reaction Zr(CH3CH(CH2)CH3)F3* + H* → ZrF3* + CH3CH(CH3)CH3* on Al-terminated D023-ZrAl3(110); rev-vdW-DF2; length of the breaking Zr-C bond in the transition state 2.41 angstrom; r(C···H) of the newly forming bond in the transition structure 1.61 angstrom; abs(ν_imag) at the TS, rigid slab 922 1/cm; net Bader charge of the adsorbate at the transition state -1.16 e; change in forward activation energy on including zero-point energy -0.03 eV